DFT results

Crystal; Theory; Remark; Result
single Cu adatom on Ta(110) with Ge in a quarter of its top layer; RPBE; "not checked against measurements; the clean slab's structure differs between functionals; the added element's arrangement is assumed"; "minimum activation energy for surface diffusion by hopping 0.327 eV; exchange-mechanism migration barrier of the adatom at the surface 0.414 eV"
individual Mo atom on the (100) surface of Cu; r²SCAN+rVV10; this method missed its lab check on barriers; "minimum activation energy for surface diffusion by hopping 0.429 eV; exchange-mechanism migration barrier of the adatom at the surface 0.941 eV"
a single Cu adatom on Ru(0001) with W in a quarter of its top layer; DFT (PBEsol); "not checked against measurements; the added element's arrangement is assumed"; minimum activation energy for surface diffusion by hopping 0.163 eV
a single Ru adatom on one layer of pseudomorphic Rh on Ir(111); RPBE; "not checked against measurements; the added element's arrangement is assumed"; minimum activation energy for surface diffusion by hopping 0.199 eV
isolated Cu adatom on O-covered Mo(110) (0.5 ML O in threefold hollows, 2×1 structure); r²SCAN+rVV10; this method missed its lab check on barriers; "minimum activation energy for surface diffusion by hopping 0.347 eV; second-lowest directional hopping barrier for surface diffusion 1.267 eV"
single Ru atom adsorbed on the W(110) surface at a biaxial tensile strain of 1.5%; r²SCAN+rVV10; not checked against measurements; minimum activation energy for surface diffusion by hopping 0.865 eV